| Crystal | Case | Theory | Remark | O 1s binding energy shift without final-state effects, relative to the O average in the defect-free film [eV] | ΔE_B(O 1s, initial state) with respect to the same site in the defect-free cell [eV] |
|---|---|---|---|---|---|
| a-InGaZnO₄ (cooling rate 3 K/ps) | O atom (bonded to 2 In and 1 Ga; to 1 In and 1 Ga without the defect; 3.53 Å from the defect) at interstitial H (charge +1; as a hydroxyl; nearest metals Zn at 2.4 Å, In at 2.6 Å, In at 2.7 Å, Zn at 2.9 Å and Zn at 3.0 Å) | r2SCAN | not checked against measurements; a learned potential made the glass; without the cell's charged background, about 0.2 eV higher per unit of positive charge; with the core hole its sign may differ | -0.27 | 0.38 |